Computed values

1. gaseous TiCl3(acac), name: (acetylacetonato)trichlorotitanium: ωB97X-D3(BJ) minimum Cl-Ti-O angle 87 degrees, widest Cl–Ti–O angle 172 degrees, O–Ti–O angle 82 degrees